First-principles data

Formula; Space group; Case; Functional; Remark; Result
gaseous F3NO⁻; -; doublet, anion of: trifluoramine oxide; ωB97X-D3(BJ); -; "ZPE 0.289 eV; lowest harmonic vibrational wavenumber 56 cm⁻¹; highest harmonic frequency ω_max 1930 cm⁻¹"
amorphous SiO2 with 4.1 OH per nm²; -; "etch step (*O)SiF3 + HF(g) + H2O(g) → *OH + H2O(g) + SiF4(g) (HF breaking the last Si-O back bond, with H2O as the proton's relay; once the site has reacted with 2 HF), at a site where one Si atom starts bonded to F at 1.56, F at 1.57, F at 1.57, O at 1.60 Å, 1.45 nm² cell"; r2SCAN+rVV10; "one patch of a glass that a learned potential made; one site of one small amorphous model; the saddle covers only a later part of the step; the saddle covers only part of the step; the surface is metastable, as it has a lower form"; "Si-F separation at the saddle point (bond formed in the reaction) 1.73 Å; O-H distance at the transition state (a bond that the reaction forms, shorter of two) 1.02 Å; O-H distance at the transition state (a bond that the reaction forms, longer of two) 1.54 Å; interatomic F-H distance in the activated complex (bond cleaved by the reaction) 1.52 Å; interatomic O-H distance in the activated complex (bond cleaved by the reaction) 1.04 Å; interatomic Si-O distance in the activated complex (bond cleaved by the reaction) 1.70 Å"
GaN(0001)-(2×2)-Ga_ad, clean surface; -; "reaction SiH4(g) → SiH3* + H* (dissociative adsorption; SiH3 goes to the Ga adatom and H to the Ga rest atom) at an adatom and the nearest rest atom (bare Ga and bare Ga), cell cross-section 1.05 nm² parallel to the surface"; r2SCAN+rVV10; not checked against measurements; "adsorption energy before reaction, E(adsorbed) − E(separated) -0.57 eV; E(product, best site found) − E(separated reactants) -1.50 eV"
2H-WS2 (P63/mmc) with As on 2.08% of the S sites (7.7×10²⁰ cm⁻³); -; bulk layered crystal, periodic array of neutral dopants, at the undoped r2SCAN+rVV10 lattice, no spin-orbit coupling; LAK on r2SCAN+rVV10 geometries; not checked against measurements; "Fermi velocity relative to that of the undoped band, corrected for supercell zone folding 0.97; Bloch character of the unfolded band at the Fermi energy 91 %; fraction of the band's weight on arsenic at the Fermi surface 3.3 %; host band weight on the substitution site before doping (at the Fermi surface) 0.7 %"
BaZrO3 in its perovskite form; -; (110) film at +2% biaxial strain, space group Ibam, pseudocubic axes a ≤ b, single domain at 0 K and fixed strain; DFT-LDA; not checked against measurements; "lowest principal static dielectric constant 46.9; intermediate principal component of the diagonalized static dielectric tensor 62.8; largest principal component of the total (electronic + ionic) static dielectric tensor 70.3"
amorphous Al2O3 with 7.2 OH per nm²; -; "reaction O-[C3H9Si]* + Mo(NtBu)2(NMe2)2 → O-Mo(NtBu)2(NMe2)* + [C3H9Si]NMe2 (Mo(NtBu)2(NMe2)2 = bis(tert-butylimido)bis(dimethylamido)molybdenum) at a full inhibitor layer of (dimethylamino)trimethylsilane (bound by SiMe3(NMe2) + H* → SiC3H9* + C2H7N; 2.7 per nm²), less one molecule per cell,, 1.11 nm² cell, gas at 10 Pa"; transition-state theory on HSE06-D3(BJ)//r2SCAN+rVV10; "not checked against measurements; crowded by its periodic images; one patch of a glass that a learned potential made; the slab has a lower form; with estimated vibrations"; "log10 of the site-normalised net rate (s⁻¹) at 150 °C, parallel reactions not considered -13.4; log10 of the site-normalised net rate (s⁻¹) at 250 °C, parallel reactions not considered -11.9; log10 of the site-normalised net rate (s⁻¹) at 350 °C, parallel reactions not considered -10.9"
*CCHCHCHCHC → *CCHCHCCHC + *H over Rh(111); -; -; harmonic transition-state theory on RPBE//rev-vdW-DF2; -; "log10 of the rate constant of the forward reaction in s⁻¹ at 200 °C 6.7; log10 of the rate constant of the forward reaction in s⁻¹ at 300 °C 8.0; log10 of the rate constant of the forward reaction in s⁻¹ at 400 °C 8.9; base-10 logarithm of the per-site reverse rate constant in s⁻¹ at 300 °C and unit coverages 9.0"
bare Mo(110); -; "reaction Mo(NtBu)2(NMe2)2 → Mo(NtBu)(NMe2)2* + NtBu* (Mo(NtBu)2(NMe2)2 = bis(tert-butylimido)bis(dimethylamido)molybdenum) at a full inhibitor layer of butanal (bound by butanal → C4H7O* + ½ H2; 5.9 per nm²), 1.54 nm² cell, gas at 10 Pa"; transition-state theory on rev-vdW-DF2//r2SCAN+rVV10; "not checked against measurements; a structure isn't fully relaxed; a surface atom is drawn up, over an unknown barrier; from a constrained structure, not a true saddle; its electronic state is in doubt; the inhibitors move aside, over an unknown barrier; with estimated vibrations"; log10[k(250 °C)/s⁻¹] for the adsorbed precursor state reacting -50.7
bare Co(0001) versus methylated amorphous SiO2 (a model of SiOCH), with 2.8 Si-CH3 and 1.4 OH per nm²; -; initial uptake of tricarbonyl(2,3-dimethylbutadiene)ruthenium with no inhibitor, precursor at 10 Pa; transition-state theory on optB88-vdW//r2SCAN+rVV10 (no better than guessing on published processes); "r2SCAN+rVV10 missed its lab check on sticking probabilities; first steps on ideal surfaces, not a film's selectivity; one patch of a glass that a learned potential made; the limits are for a further step that takes 1 s or no time; the slab may have a lower form; this approach missed its lab check on selectivity; uptake on Co(0001) may be too high; uptake on SiOCH may be too low"; "lower limit of log_10[R_uptake(Co(0001))/R_uptake(SiOCH)] at 250 °C 9.7; lower limit of log_10[R_uptake(Co(0001))/R_uptake(SiOCH)] at 350 °C 9.2; maximum log10 ratio of uptake rates, Co(0001) over SiOCH, at 250 °C (upper bound) 11.5; maximum log10 ratio of uptake rates, Co(0001) over SiOCH, at 350 °C (upper bound) 11.7"
gas-phase reaction Al(tfac)3 → Al(tfac)2 + tfac; -; tfac: trifluoroacetylacetonato; PBE0-D3(BJ); not checked against measurements; "reaction enthalpy for bond cleavage at 298 K 403.1 kJ mol⁻¹; ΔrS(298 K, 1 bar) 218 J/(mol K)"
diamond cubic Si; -; complex of substitutional carbon and substitutional arsenic, spin-polarized, total moment 1 μB at charge state 0 and 0 μB at charge state -1; HSE06 hybrid DFT; "the pair isn't bound at some charges; such barriers missed their lab check, and real ones can be far lower"; "classical e⁻ capture barrier (CCD curve crossing, q_initial = 0) 0.01 eV; electron capture barrier from Marcus theory (initial charge state 0) 0.01 eV; Marcus barrier for hole capture in charge state -1 1.00 eV"
amorphous mixed oxide of indium, gallium and zinc in the atomic proportions 10:1:1; -; "In atom (bonded to 6 O; 3.60 Å from the defect) at an O vacancy holding one H (charge +1; as H on metal; the missing O was bonded to 3 In; nearest metals In at 1.9 Å, In at 2.2 Å, In at 2.8 Å, In at 3.3 Å and In at 3.6 Å)"; LAK on r2SCAN geometries; "such values missed their lab check, which had only other elements; a learned potential made the glass"; ¹¹⁵In NMR quadrupolar coupling parameter C_Q 206 MHz
the gas-phase dissociative ionization e⁻ + InMe2Ph → InMe2 + Ph⁺ + 2 e⁻; -; -; r2SCAN-D4//ωB97X-D3(BJ); not checked against measurements; 0 K thermochemical limit for the reaction 11.11 eV
monoclinic HfO2; -; oxygen-site bromine, at the O site with 3 Hf neighbors (average distance 2.08 Å), spin moment 1 μB in the +4 charge state and 0 μB in the +3 charge state; HSE06 hybrid DFT; "it has rearranged away from the named sites; one charge is never the lowest (negative U); the host also self-traps holes; from an extrapolated curve; such barriers missed their lab check, and real ones can be far lower"; Marcus barrier for hole capture in charge state +3 0.23 eV
amorphous InGaZnO4 (cooled at 3 K/ps); -; "In atom (neighbours O at 2.08, 2.11, 2.17, 2.18, 2.33 and 2.51 Å; nearest metal Ga at 3.18 Å; 3.87 Å from the defect) at interstitial H (charge 0; as H on metal; nearest metals Zn at 1.7 Å, Zn at 1.8 Å, Ga at 2.9 Å, Zn at 3.4 Å and Zn at 3.5 Å)"; HSE06 on r2SCAN geometries; "a learned potential made the glass; this method's Ga and In couplings were 30 to 70% too small in two measured radicals; the isotropic part lacks core polarization; this form is never the stable one in HSE06"; "Fermi contact term for ¹¹⁵In -94.7 MHz; weakest principal hyperfine coupling to the indium-115 nucleus -93.1 MHz; ¹¹⁵In HFCC (intermediate-magnitude principal component) -94.8 MHz; ¹¹⁵In A-tensor principal value (largest by absolute value) -96.3 MHz"
In2O3 in the amorphous state; -; reaction In-O + HF → In-F + H-O of one molecule with one In-O bond, lowest located in a site search for this bond type; r2SCAN+rVV10; "this method missed its lab check on reaction energies; a learned potential made the glass; the search is unsure in glasses with a metal; the attacked bond doesn't fully break"; E(product) − E(empty glass) − E(free molecule) -1.45 eV
reaction O2* → 2 O* on Ru(0001) precovered with 1.3 dmbd per nm²; -; 1.59 nm² cell, dmbd: 2,3-dimethylbutadiene; RPBE//rev-vdW-DF2; any barrier to entering the layer is left out; Ea,app (from the gas-phase reactant) -1.49 eV
isolated system of one neutral cobalt atom and one neutral iridium atom; -; pair energy minus the sum of the isolated-atom energies, lowest state found; scalar-relativistic r2SCAN; "not checked against measurements; r2SCAN's free Co atom has a configuration that isn't the lowest in CCSD(T); lacks spin-orbit coupling, which matters here"; "interaction energy at a separation of 1 Å 139.3 eV; interaction energy at a separation of 1.1 Å 82.59 eV; interaction energy at a separation of 1.2 Å 48.75 eV; interaction energy at a separation of 1.3 Å 28.27 eV; interaction energy at a separation of 1.4 Å 15.88 eV; interaction energy at a separation of 1.5 Å 8.088 eV"
bare cubic TaN(100), distorted; -; O atom (bonded to H and C, and to Ta of the surface) of intact adsorbed iPrOH, coverage 0.65 per nm²; r2SCAN ΔSCF on r2SCAN+rVV10 geometries; "not checked against measurements; the thin slab distorts; the surface is metastable, as it has a lower form; the slab is probably too thin, so it may be 0.4 eV off"; "core-level O 1s binding-energy shift (relative to O bonded to H and C in gaseous iPrOH, after adding the adsorbate-free surface's work function) -0.82 eV; initial-state part of the O 1s shift (relative to O bonded to H and C in gaseous iPrOH, after adding the adsorbate-free surface's work function) 2.00 eV; final-state (screening) part of the O 1s shift (relative to O bonded to H and C in gaseous iPrOH, after adding the adsorbate-free surface's work function) -2.82 eV"
W2C; P-31m; Si migration by the interstitial mechanism; PBEsol on r2SCAN geometries; not checked against measurements; "Em in the (001) plane 1.31 eV; migration barrier in all three dimensions 2.34 eV; highest saddle-point energy along the Si diffusion path relative to bulk Si 5.18 eV"
amorphous In-Ga-Zn oxide (In:Ga:Zn = 4:2:3); -; "O atom (of a hydroxyl; neighbours In at 2.17 Å (which has 5 O), In at 2.32 Å (6 O), In at 2.34 Å (6 O); H at 0.974 Å; 0.97 Å from the defect) at interstitial H (charge +1; as a hydroxyl; nearest metals Zn at 2.4 Å, In at 2.4 Å, In at 2.7 Å, In at 2.8 Å and In at 3.0 Å)"; r2SCAN meta-GGA; "not checked against measurements; a learned potential made the glass; without the cell's charged background, about 0.2 eV higher per unit of positive charge; with the core hole its sign may differ"; "initial-state O 1s binding energy relative to the average for oxygen in the defect-free film 0.54 eV; initial-state O 1s core-level shift (CLS) from the same atom's binding energy in the pristine structure 1.25 eV"
H at an interstitial site in amorphous In-Ga-Zn oxide (In:Ga:Zn = 2:2:1 at. ratio); -; simulation cell of 168 atoms, sample ID 1, Fermi level at the conduction band bottom, energies vs. ½H2; HSE06 (relaxed in HSE06); "a learned potential made the glass; not checked against measurements; includes a lasting rearrangement of the glass"; ΔEf of OH adjacent to two trapped electrons at its lowest-energy site (q = -1) 0.48 eV
Ga2O3 in the amorphous state; -; "O atom (bonded to 3 Ga; 3.39 Å from the defect) at interstitial H (charge -1; as a hydroxyl; nearest metals Ga at 2.5 Å, Ga at 2.5 Å, Ga at 2.8 Å, Ga at 3.0 Å and Ga at 3.0 Å)"; r2SCAN meta-GGA; "not checked against measurements; a learned potential made the glass; metals trap two of the electrons, and in HSE06 such forms are almost never as stable as charge +1; includes a lasting rearrangement of the glass; without the cell's charged background, about 0.2 eV higher per unit of positive charge; with the core hole its sign may differ"; "initial-state O 1s binding energy relative to the average for oxygen in the defect-free film -0.29 eV; initial-state O 1s core-level shift (CLS) from the same atom's binding energy in the pristine structure 0.07 eV"
gaseous SiHCl3; -; -; ωB97X-D3(BJ); -; μ_tot 0.83 D
4H-SiC; -; silicon-site niobium, 4H polytype, charge +1, on the Si site with 4 C at 1.88 to 1.89 Å, atom: C with 3 Si at 1.88 to 1.89 Å and 1 Nb at 2.02 Å, 2.0 Å from the defect; r2SCAN meta-GGA; -; "ground-state Bader charge of C -2.41 e; change in C Bader charge relative to the perfect crystal 0.32 e"
RuO4 adsorbed on the fluorinated wurtzite ZnO(10-10) surface with a surface F density of 11.9 nm⁻²; -; not dissociated, surface concentration 0.75E14 cm-2; r2SCAN+rVV10; the surface is metastable, as it has a lower form; "shortest bond length between an O atom of the adsorbate and an Zn atom of the surface 2.13 Å; largest change in Ru-O bond length on adsorption 0.033 Å"
zincblende AlAs; F-43m, No. 216; aluminum-site beryllium, N_defect = 1e20 cm^-3, charge state -1, free-carrier scattering omitted; r2SCAN + T-matrix and Boltzmann transport; this method missed its lab check on dopants that give free carriers; "avg. phonon-defect scattering rate (ΔM only, f = 0.5 THz) 0.00089 ns⁻¹; avg. phonon-defect scattering rate (ΔM only, f = 1 THz) 0.015 ns⁻¹; avg. phonon-defect scattering rate (ΔM only, f = 1.5 THz) 0.088 ns⁻¹; avg. phonon-defect scattering rate (ΔM only, f = 2 THz) 0.36 ns⁻¹; avg. phonon-defect scattering rate (ΔM only, f = 3 THz) 3.6 ns⁻¹; avg. phonon-defect scattering rate (ΔM only, f = 4 THz) 5.5 ns⁻¹"
atomic Cl adsorbed on Al/Ni-terminated NiAl(110) precovered with 6.4 CH per nm²; -; 0.94 nm² of surface per periodic cell; rev-vdW-DF2; "the surface itself rearranges; the layer has a lower arrangement that the search missed"; closest Cl(ads)–Al(surf) contact 2.17 Å
pristine monoclinic ZrO2(-111); -; "N atom (in H6NSi2; bonded to 2 Si, and to Zr of the surface) of reacted trisilylamine (split into SiH3 (on O) and H6NSi2 (on Zr)), at a coverage of 0.75/nm²"; r2SCAN ΔSCF on r2SCAN+rVV10 geometries; "not checked against measurements; other products may be lower"; "EB(N 1s) − EB(N 1s of N bonded to 3 Si in gas-phase SiH3(NSi2H6)) -2.18 eV; N 1s CLS in the initial-state approximation, relative to N bonded to 3 Si in an isolated SiH3(NSi2H6) molecule -0.53 eV; final-state contribution to the N 1s core-level shift relative to N bonded to 3 Si in gas-phase SiH3(NSi2H6) -1.65 eV"
wurtzite AlN co-doped with Ca (16.7% of cation sites) and Si (16.7% of cation sites); -; (0001) film, +2% epitaxial strain, one Al32Ca8Si8N48 SQS supercell; r2SCAN+rVV10; -; "cell volume normalized per cation site 22.82 Å³; lattice constant ratio (c/a) 1.543; internal parameter u averaged over the cell 0.3891; (σxx + σyy)/2 with z along the plane normal, tensile positive 6.9 GPa"
amorphous mixed oxide of indium, gallium and zinc in the atomic proportions 3:1:1; -; "Zn atom (bonded to 3 O and 1 H; to 4 O without the defect; 1.75 Å from the defect) at interstitial H (charge -1; as H on metal; nearest metals Zn at 1.6 Å, Zn at 1.7 Å, In at 2.6 Å, In at 2.7 Å and In at 3.5 Å)"; r2SCAN meta-GGA; "such values missed their lab check; a learned potential made the glass; usually not the lowest form at this charge; includes a lasting rearrangement of the glass; the sign means little, as η is near 1"; "C_Q(⁶⁷Zn) 29.1 MHz; EFG tensor asymmetry 0.93"
vacuum-separated Hf0.5Zr0.5O2 (101) slab containing 6 cation planes and constructed from the non-centrosymmetric orthorhombic structure (space group Pca2_1); -; polar c axis, alternating Hf/Zr planes, 1 × (F⁻ added to the positive face, O → F on the negative face) per 37 Å² surface cell; HSE06 on r2SCAN+rVV10 geometries; "not checked against measurements; the k-mesh can miss a band edge"; "ionization energy at the positive polar face 7.86 eV; ionization potential (IP) of the negative polar face 8.15 eV; P+ surface electron affinity 2.69 eV; electron affinity (EA) on the face with negative polarisation charge 2.99 eV; calculated band gap Eg (counting any surface states) 5.16 eV"